| Formula | Space group | Case | Theory | Remark | Result |
|---|---|---|---|---|---|
| MoWO5 | Amm2 | - | SevenNet-l3i5 (machine-learned potential) | - | G_Hill 59.91 GPa; Hill-averaged Young's modulus 161.2 GPa; Poisson's ratio ν_H in the Hill approximation 0.345; longitudinal sound velocity v_l (polycrystalline) 6.497 km s⁻¹; isotropic aggregate V_S 3.159 km s⁻¹; Debye temperature from elastic constants 436.2 K |
| LiNbO3-type ZnGeO3 | R3c | - | PET-MAD-S 1.6 (machine-learned potential) | - | volume 9.5 Å³ per atom |
| Mn2SeTe | P3m1 | - | PET-OMat-S (machine-learned potential) | not the ground state | incompressibility 35 GPa |
| GeSi2 | C2/m | +3.6% uniaxial strain along [100] | MACE-MPA-0 (machine-learned potential) | - | frequency of the lowest Γ-point optical mode (negative values denote imaginary frequencies) 111.2 1/cm |